DFT results

formula & method & valence offset (film less substrate) [eV] & conduction offset (film less substrate) [eV] \\
\hline
K$_{2}$SO$_{4}$(100) (Pnma)/ZnSe(110) (F-43m) interface & r2SCAN+rVV10 with HSE06 band edges & -1.76 & 3.48 \\